* Pb2SnTiO6 (Fm-3m, cubic): LDA hole effective mass mh* harmonically averaged over directions 0.782 m₀
* LiInGeS4 (I-4): PBEsol+D3 (remark: doubtful) hole effective mass mh* harmonically averaged over directions 1.406 m₀
* Lu3IrO6 (R-3, rhombohedral): PBEsol (remark: doubtful) hole effective mass mh* harmonically averaged over directions 2.352 m₀
* Cs3K2AuBi2 (R-3m), +1.8% shear strain between [0001] and [11-20]: PBEsol hole effective mass mh* harmonically averaged over directions 0.837 m₀, energy relative to the unstrained structure 0.170 meV per atom, shear stress σs 0.087 GPa
* SrPbZn2Cl8 (I-4, tetragonal): TASK hole effective mass mh* harmonically averaged over directions 1.401 m₀, median optical excitation energy 11.27 eV
* hexachlorobenzene (C6Cl6), -0.5% biaxial strain in the (100) plane: rVV10 hole effective mass mh* harmonically averaged over directions 3.108 m₀, energy relative to the unstrained structure 0.081 meV per atom, mean in-plane normal stress in the tension-positive convention -0.115 GPa
* Zn2SiO4 (I-42d): TPSS (remark: doubtful) hole effective mass mh* harmonically averaged over directions 2.753 m₀
* SrMoWS6 (C2/m, monoclinic): r2SCAN (remark: doubtful) hole effective mass mh* harmonically averaged over directions 0.723 m₀
* Li2HPS4 (P1, triclinic): GAM hole effective mass mh* harmonically averaged over directions 1.641 m₀
* RbY2TlSe4 (P-6m2, hexagonal): PBEsol hole effective mass mh* harmonically averaged over directions 0.598 m₀, polycrystalline shear modulus in the Voigt-Reuss-Hill approximation 23.89 GPa, Hill Young's modulus EH 60.16 GPa, elastic modulus C11 71.98 GPa, elastic modulus C12 25.79 GPa
* Rb4CuAgP2 (Cm, monoclinic): r2SCAN (remark: doubtful) hole effective mass mh* harmonically averaged over directions 2.029 m₀
* KAgHgS2 (C2/m, monoclinic), +3% biaxial strain in the (010) plane: mBJ (remark: doubtful) hole effective mass mh* harmonically averaged over directions 0.723 m₀
* AgHf2N3 (P-3m1), on the lattice of NaHf2N3: LDA hole effective mass mh* harmonically averaged over directions 0.875 m₀
* ordered InOCl0.5Br0.5 (Pmm2, orthorhombic), on the lattice of Tl2O2ClBr: vdW-DF-C09 (remark: doubtful) hole effective mass mh* harmonically averaged over directions 2.117 m₀
* MgCdZn4Se6 (P3m1, trigonal), -1.5% uniaxial strain along [1-100]: GLLB-SC hole effective mass mh* harmonically averaged over directions 0.454 m₀
* Mg2ZrPbO6 (R3, rhombohedral), +3% biaxial strain in the (0001) plane: SCAN (remark: doubtful) hole effective mass mh* harmonically averaged over directions 1.263 m₀
* BaSi4O9 (C2, monoclinic): AM05 (remark: doubtful) hole effective mass mh* harmonically averaged over directions 2.077 m₀
* ThSnSe3 (P21/m): MS1 hole effective mass mh* harmonically averaged over directions 0.712 m₀
* ordered CdS0.75Se0.25 (Pm, monoclinic), +4.5% shear strain between [100] and [001]: PBEsol hole effective mass mh* harmonically averaged over directions 0.343 m₀, energy relative to the unstrained structure 2.308 meV per atom, shear stress σs 0.637 GPa
* Sr2Ca2Sb2S (I4/mmm, tetragonal): r²SCAN+rVV10 hole effective mass mh* harmonically averaged over directions 0.400 m₀
* C5H16N2O10P2 (P-1, triclinic), at 1 GPa: LDA (remark: doubtful) hole effective mass mh* harmonically averaged over directions 4.885 m₀
* C4H12Br6O4Ta2 (P-1, triclinic): HSE12+SOC (remark: doubtful) hole effective mass mh* harmonically averaged over directions 5.959 m₀
* PS2 (C2/m, monoclinic): rev-vdW-DF2 hole effective mass mh* harmonically averaged over directions 0.338 m₀
* SrB2O4 (Cccm): r2SCAN hole effective mass mh* harmonically averaged over directions 2.232 m₀, median optical excitation energy 14.37 eV